{"formula": "ordered In0.75Ga0.25Sb", "sg": "No. 215", "xc": "LDA", "excess enthalpy over a mechanical mixture of F-43m InSb and F-43m GaSb [meV atom⁻¹]": 10.35}
{"formula": "CuAu-ordered In0.5Ga0.5Sb", "xc": "PBE+D3(BJ)", "remark": "doubtful: it includes the strain energy of another functional's geometry", "excess enthalpy over a mechanical mixture of F-43m InSb and F-43m GaSb [meV atom⁻¹]": 15.15}
{"formula": "ordered In0.25Ga0.75Sb", "sg": "No. 215", "xc": "LDA", "excess enthalpy over a mechanical mixture of F-43m InSb and F-43m GaSb [meV atom⁻¹]": 13.30}